orthorhombic CuMgVO4(OH) (space group P212121) (temperature: 300) was studied in DFT-r2SCAN (remark: without scattering by spins), where its r2SCAN Boltzmann-transport lattice thermal conductivity κ_l along the best-conducting direction at 300 K equals 2.00 W/m-K, its average lattice thermal conductivity κ_L at 300 K without isotope scattering (Boltzmann transport equation, r2SCAN) equals 1.68 W/m-K, its κ_ph,a (300 K, r2SCAN BTE) equals 1.57 W/m-K, its phonon thermal conductivity along b at 300 K from r²SCAN Boltzmann transport calculations equals 2.00 W/m-K and its lattice contribution to the c-axis thermal conductivity at 300 K from Boltzmann transport theory at the r2SCAN level equals 1.43 W/m-K. Within Boltzmann equation in PET-OMat, on a structure that the potential relaxed and DFT didn't, tetragonal TaVO4 (space group I41md) (temperature: 300, grain: 50) is found to have a direction-averaged κ_L for 50 nm grains at 300 K from the phonon BTE with an MLIP of 4.82 W/m-K. Within DFT-r2SCAN, rhombohedral CoBO3 (space group R-3c) is found to have an ε_∞ (r2SCAN) of 6.85. Within DFT-r2SCAN, monoclinic AlSb7O19 (space group C2) (non-spin-polarized) is found to have a volume per atom of 11.2 Å3/atom.